amorphous SiO2 surface with an OH density of 4.1 nm⁻², reaction O-H* + Ru(tmm)(CO)3 → O-Ru(CO)3(tmm·H)* (Ru(tmm)(CO)3 = tricarbonyl(trimethylenemethane)ruthenium) at a full inhibitor layer of (tert-butyl)(dimethylamino)dimethylsilane (bound by SiMe2(tBu)(NMe2) + H* → SiC6H15* + C2H7N; 2.1 per nm²), 1.45 nm² cell, gas at 10 Pa
functional: transition-state theory on optB88-vdW//r2SCAN+rVV10
remark: not checked against measurements; from a constrained structure, not a true saddle; one patch of a glass that a learned potential made; the product can fall back, so it assumes a further step that takes 1 s; the slab has a lower form; with estimated vibrations
log10 of the net rate per site in s⁻¹ at 150 °C, ignoring competing reactions: -16.2
log10 of the net rate per site in s⁻¹ at 250 °C, ignoring competing reactions: -15.8
log10 of the net rate per site in s⁻¹ at 350 °C, ignoring competing reactions: -15.6

amorphous Si3N4 with 4.3 F and 4.3 NH per nm², reaction Ru(tmm)(CO)3 → RuC7H6O3* (in which the surface's Si-N bond parts; Ru(tmm)(CO)3 = tricarbonyl(trimethylenemethane)ruthenium), 1.16 nm² cell, gas at 10 Pa
functional: transition-state theory on ωB97M-V//r2SCAN+rVV10
remark: r2SCAN+rVV10 missed its lab check on sticking probabilities; its edge-sharing tetrahedra may be unusually reactive; one patch of a glass that a learned potential made; the product can fall back, so it assumes a further step that takes 1 s; the slab has a lower form; with estimated vibrations
log10 of the net rate per site in s⁻¹ at 150 °C, ignoring competing reactions: -19.3
log10 of the net rate per site in s⁻¹ at 250 °C, ignoring competing reactions: -15.8
log10 of the net rate per site in s⁻¹ at 350 °C, ignoring competing reactions: -14.0
log10 of the net rate per site in s⁻¹ at 450 °C, ignoring competing reactions: -13.8